With r2SCAN+D3(BJ), we obtain for LiSr3NbO6 (space group R-3c) a heat of formation of -3.1 eV per atom.